First-principles data

Calculations on Al2MnRu (P4/mmm, no. 123) with DFT-r2SCAN yield a mean net atomic charge of Mn from Bader analysis of -0.38 e, a mean net atomic charge of Ru from Bader analysis of -2.67 e and a mean net atomic charge of Al from Bader analysis of 1.52 e. With DFT-r2SCAN, we obtain for BaMg2Rh (Cmcm, no. 63) a modulus of rigidity of 19.5 GPa, an elastic modulus of 49.3 GPa, a Poisson's ratio ν of 0.27, a density ρ of 4.55 g cm⁻³, a bulk modulus −V(∂P/∂V) of 34.2 GPa and a universal anisotropy index A^U of 0.44. With DFT-r2SCAN, we obtain for Ca4MgZn (P4/mmm, no. 123) a mean atomic volume of 32.7 Å³ per atom. With DFT-r2SCAN, we obtain for Na2BiCrSe4 (P2/m) an EFG Vzz (Bi) of 3.11 ×10²¹ V/m², a (Vxx − Vyy)/Vzz at the Bi site of 0.04, a magnitude of the Bi quadrupole coupling constant of 31.8 MHz, a max. NQR freq. (Bi) of 5.30 MHz, an EFG Vzz (Cr) of -0.77 ×10²¹ V/m² and a (Vxx − Vyy)/Vzz at the Cr site of 0.95. Calculations on YNiBC (P4/nmm) with DFT-r2SCAN yield a n(Y 4d) per atom summed over filled states of 1.9, a n(Ni 3d) per atom summed over filled states of 8.8, a centre of gravity of the occupied Ni 3d states with respect to the Fermi energy of -2.36 eV, a n(B 2p) per atom summed over filled states of 2.6, a n(C 2p) per atom summed over filled states of 3.3 and a centre of gravity of the occupied C 2p states with respect to the Fermi energy of -2.87 eV. Calculations on hexagonal Ga2S3 with DFT-r2SCAN yield a B/G ratio of 1.41, a P-wave velocity VP of 4.53 km s⁻¹, a transverse speed of sound of 2.74 km s⁻¹, a mean sound speed of 3.03 km s⁻¹, a ΘD of 322 K and a κ_min of 0.71 W/m-K. Calculations on K2O6Sr2U (C2/m, no. 12) with DFT-r2SCAN yield a calculated smallest direct gap including spin–orbit coupling (SOC) of 2.29 eV. With DFT-r2SCAN, we obtain for AlBa2In3Zn4 (P-4m2, no. 115) a modulus of rigidity of 24.6 GPa, an elastic modulus of 63.1 GPa, a Poisson's ratio ν of 0.28, a density ρ of 6.09 g cm⁻³, a bulk modulus −V(∂P/∂V) of 47.6 GPa and a universal anisotropy index A^U of 0.20. With r2SCAN+U, we obtain for Cl8Cs3U (P6_3mc, no. 186) a mean net atomic charge of Cs from Bader analysis of 0.88 e, a mean net atomic charge of U from Bader analysis of 2.56 e and a mean net atomic charge of Cl from Bader analysis of -0.65 e. With DFT-r2SCAN, we obtain for In3N2Zr7 (Cmmm, no. 65) a plasma energy ħω_p of 2.02 eV, an rms Fermi velocity ⟨v_F²⟩^(1/2) of 2.46 ×10⁵ m/s, a ρ0 × λ of 32.8 ×10⁻¹⁶ Ω m², an ωp,min of 1.73 eV, a plasma frequency along the direction where it is highest of 2.34 eV and a ρ × λ (best axis) of 26.2 ×10⁻¹⁶ Ω m². Calculations on In2ScZr5 (Pbam, no. 55) with DFT-r2SCAN yield a magnitude of the In quadrupole coupling constant of 10.2 MHz and a max. NQR freq. (In) of 1.56 MHz. With DFT-r2SCAN, we obtain for Au3Bi2Ga (Imm2, no. 44) a n(Au 5d) per atom summed over filled states of 9.6, a centre of gravity of the occupied Au 5d states with respect to the Fermi energy of -4.84 eV, a n(Ga 4s) per atom summed over filled states of 1.5, a centre of gravity of the occupied Ga 4s states with respect to the Fermi energy of -6.31 eV, a n(Ga 4p) per atom summed over filled states of 2.2 and a centre of gravity of the occupied Ga 4p states with respect to the Fermi energy of -3.96 eV. With DFT-r2SCAN, we obtain for Nb3NiC (Cmcm) a hyperbolic window width of 0.00 eV and a mean interband ε″ (800–2500 nm) of 46. Calculations on Bi2RuZr4 (I4/mcm, no. 140) with DFT-r2SCAN yield a total spin magnetic moment with spin-orbit coupling of 0.96 μB per formula unit. With r2SCAN with spin–orbit coupling, we obtain for Rb2NaAsO4 (P21/m) a spin splitting ΔEVB of 0.00 meV, a VB spin-splitting coefficient α of 0.00 eV Å, a spin splitting of the conduction band of 0.00 meV and a conduction-band spin-splitting coefficient α of 0.00 eV Å. With r2SCAN+rVV10, we obtain for PdSCl2 (P-1) an EFG Vzz (S) of 23.6 ×10²¹ V/m², a (Vxx − Vyy)/Vzz at the S site of 0.18, a magnitude of the S quadrupole coupling constant of 39.7 MHz and a max. NQR freq. (S) of 19.9 MHz. With r2SCAN+rVV10, we obtain for Br4CaCsK (I4mm, no. 107) a magnitude of the K quadrupole coupling constant of 0.975 MHz, a max. NQR freq. (K) of 0.488 MHz, an EFG Vzz (Ca) of -0.49 ×10²¹ V/m², a (Vxx − Vyy)/Vzz at the Ca site of 0.00, a magnitude of the Ca quadrupole coupling constant of 0.483 MHz and a max. NQR freq. (Ca) of 0.104 MHz. With r2SCAN+U, we obtain for Tutton salt Rb2Mn(SeO4)2·6H2O an energy above the hull (EAH) of 0.0 meV per atom and a density ρ of 2.79 g cm⁻³. Experimentally, Rb2Mn(SeO4)2·6H2O (P21/c) has a density of 2.748 g/cm³. With DFT-r2SCAN, we obtain for AgPt2Sc (P4/mmm, no. 123) an elastic constant C11 of 240 GPa, an elastic constant C12 of 138 GPa, an elastic constant C13 of 140 GPa, an elastic constant C33 of 260 GPa, an elastic constant C44 of 85.3 GPa and an elastic constant C66 of 92.6 GPa. With DFT-r2SCAN, we obtain for AmCu2 (P6/mmm, no. 191) a density of states at the Fermi level of 0.60 per eV per atom. With DFT-r2SCAN, we obtain for B2O5SrZn (C2, no. 5) a ΔHf of -2.61 eV/atom. With DFT-r2SCAN, we obtain for BaMg8Zn4 (I4/mmm, no. 139) a Ba 5d projected DOS at the Fermi level (states/eV per Ba atom) of 1.17 and a Zn 3d projected DOS at the Fermi level (states/eV per Zn atom) of 0.005. With DFT-r2SCAN, we obtain for CuMgPdSr (R3m, no. 160) a nearest-neighbour bond length d(Mg–Pd) of 2.63 Å, a nearest-neighbour bond length d(Mg–Cu) of 2.64 Å and a nearest-neighbour bond length d(Sr–Cu) of 3.05 Å. Calculations on Ba3CaBi6Se13 (P21/m) with r2SCAN+rVV10 yield a mean atomic volume of 29.7 Å³ per atom. With r2SCAN+rVV10 shifted to the HSE06 gap, we obtain for CdHgO8Re2 (C2/m, no. 12) a principal refractive index at 589 nm (axis inclined 28° to c) of 2.05, a refractive index for 589 nm light polarised parallel to the b-axis of 2.05 and a 589 nm refractive index along an indicatrix axis inclined at 58° to a of 2.07. With r2SCAN+rVV10, we obtain for Ca2PtGa (R3m) an ε2^inter(3 eV) of 3.5 and an ε2^inter(5 eV) of 4.4. Calculations on AsCdRb (P6_3/mmc, no. 194) with r2SCAN+rVV10 yield a mean atomic volume of 31.4 Å³ per atom. With DFT-r2SCAN, we obtain for IrNiScTi (F-43m, no. 216) a density of states at the Fermi level of 0.60 per eV per atom. Calculations on Ca[B(OH)4]2 (P-1) with r2SCAN+rVV10 yield an elastic constant C11 of 95.9 GPa, an elastic constant C12 of 45.2 GPa, an elastic constant C13 of 31.0 GPa, an elastic constant C22 of 92.4 GPa, an elastic constant C23 of 25.7 GPa and an elastic constant C33 of 79.4 GPa. With r2SCAN+rVV10, we obtain for As2Se (P-3m1) a modulus of rigidity of 25.2 GPa, an elastic modulus of 62.4 GPa, a Poisson's ratio ν of 0.24, a density ρ of 5.54 g cm⁻³, a bulk modulus −V(∂P/∂V) of 28.9 GPa and a universal anisotropy index A^U of 3.5. Calculations on F8GdLi2Sm (I-4, no. 82) with DFT-r2SCAN yield a ΔHf of -4.02 eV/atom. Calculations on PRhY (I4_1md, no. 109) with DFT-r2SCAN (remark: metallic, and in good metals electrons carry most of the heat) yield a B/G ratio of 3.10, a P-wave velocity VP of 5.51 km s⁻¹, a transverse speed of sound of 2.62 km s⁻¹, a mean sound speed of 2.95 km s⁻¹, a ΘD of 332 K and a κ_min of 0.86 W/m-K.